Relaxed structures from a DFT study of the reaction IrH(CO)4* → Ir(CO)4* + H* on Ir(111) precovered with 5.8 NH per nm²

They can include metastable forms and reference structures, such as a clean host or a free molecule. Learned potentials proposed many of the starting structures, and made any amorphous part.

A slab (H6Ir96N6), relaxed in rev-vdW-DF2 with the first 64 atoms held:
108
Lattice="10.9144 0 0 -5.4572 9.4522 0 0 0 30" pbc="T T F"
Ir 1.364 0.788 6
Ir 4.093 0.788 6
Ir 6.822 0.788 6
Ir 9.55 0.788 6
Ir 0 3.151 6
Ir 2.729 3.151 6
Ir 5.457 3.151 6
Ir 8.186 3.151 6
Ir -1.364 5.514 6
Ir 1.364 5.514 6
Ir 4.093 5.514 6
Ir 6.822 5.514 6
Ir -2.729 7.877 6
Ir 0 7.877 6
Ir 2.729 7.877 6
Ir 5.457 7.877 6
Ir 0 0 8.228
Ir 2.729 0 8.228
Ir 5.457 0 8.228
Ir 8.186 0 8.228
Ir -1.364 2.363 8.228
Ir 1.364 2.363 8.228
Ir 4.093 2.363 8.228
Ir 6.822 2.363 8.228
Ir -2.729 4.726 8.228
Ir 0 4.726 8.228
Ir 2.729 4.726 8.228
Ir 5.457 4.726 8.228
Ir -4.093 7.089 8.228
Ir -1.364 7.089 8.228
Ir 1.364 7.089 8.228
Ir 4.093 7.089 8.228
Ir 0 1.575 10.456
Ir 2.729 1.575 10.456
Ir 5.457 1.575 10.456
Ir 8.186 1.575 10.456
Ir -1.364 3.938 10.456
Ir 1.364 3.938 10.456
Ir 4.093 3.938 10.456
Ir 6.822 3.938 10.456
Ir -2.729 6.301 10.456
Ir 0 6.301 10.456
Ir 2.729 6.301 10.456
Ir 5.457 6.301 10.456
Ir -4.093 8.665 10.456
Ir -1.364 8.665 10.456
Ir 1.364 8.665 10.456
Ir 4.093 8.665 10.456
Ir 1.364 0.788 12.684
Ir 4.093 0.788 12.684
Ir 6.822 0.788 12.684
Ir 9.55 0.788 12.684
Ir 0 3.151 12.684
Ir 2.729 3.151 12.684
Ir 5.457 3.151 12.684
Ir 8.186 3.151 12.684
Ir -1.364 5.514 12.684
Ir 1.364 5.514 12.684
Ir 4.093 5.514 12.684
Ir 6.822 5.514 12.684
Ir -2.729 7.877 12.684
Ir 0 7.877 12.684
Ir 2.729 7.877 12.684
Ir 5.457 7.877 12.684
Ir 5.446 0.008 14.927
Ir 8.191 0.01 14.905
Ir -1.358 2.353 14.899
Ir 1.375 2.351 14.903
Ir 4.085 2.357 14.911
Ir 6.817 2.352 14.908
Ir -0.004 4.719 14.891
Ir 2.743 4.72 14.89
Ir 5.469 4.726 14.921
Ir 8.182 4.723 14.911
Ir -4.094 7.09 14.906
Ir -1.364 7.102 14.895
Ir 1.362 7.096 14.878
Ir 4.097 7.094 14.877
Ir -5.452 9.444 14.913
Ir -2.734 9.446 14.908
Ir 0.009 1.615 17.113
Ir -1.301 3.956 17.12
Ir 1.374 3.986 17.066
Ir 4.043 4.002 17.141
Ir -2.675 6.278 17.105
Ir 0.045 6.275 17.064
Ir 2.69 6.282 17.069
Ir 5.398 6.295 17.123
Ir 1.412 8.645 17.068
Ir 8.241 1.517 17.154
Ir 5.522 1.578 17.22
Ir 6.869 4.046 17.239
Ir -1.282 8.598 17.245
Ir 4.017 8.656 17.161
Ir 2.715 1.646 17.256
Ir -4.112 8.653 17.42
N 4.153 0.775 18.42
N 8.287 3.127 18.39
N 5.431 3.247 18.389
N 1.278 0.945 18.492
N -2.623 7.716 18.479
N 5.273 7.785 18.461
H 4.163 0.765 19.447
H 8.307 3.129 19.413
H 5.418 3.226 19.413
H 1.247 1.023 19.514
H -2.55 7.664 19.5
H 5.208 7.745 19.483
